DFT results

formula  case  functional  remark  O 1s binding energy relative to the average for oxygen in the defect-free film [eV]
Ga-Zn-O in the amorphous phase (Ga:Zn at. ratio 1:1)  O atom (of a hydroxyl; neighbours Ga at 1.83 Å (which has 4 O), Ga at 1.92 Å (5 O); H at 1.013 Å; 1.01 Å from the defect) at interstitial H (charge +1; as a hydroxyl; nearest metals Zn at 2.5 Å, Ga at 2.5 Å, Ga at 2.5 Å, Ga at 2.6 Å and Zn at 2.8 Å)  HSE06 ΔSCF on r2SCAN geometries  a learned potential made the glass; includes a lasting rearrangement of the glass; without the cell's charged background, about 0.2 eV higher per unit of positive charge  1.29